r2SCAN run on NaAgAlF6 (space group C2) finished: mean atomic volume = 13.1 Å^3/atom
BEEF-vdW run on Sr₃PdAs₄ (space group No. 71) finished: mean atomic volume = 28.3 Å^3/atom
HSE06 run on Cs₂KRbPt₂C₄ (space group No. 8), -1% biaxial strain in the (010) plane finished: mean atomic volume = 27.4 Å^3/atom
PBEsol run on PdAu₂In (space group No. 225) finished: mean atomic volume = 17.1 Å^3/atom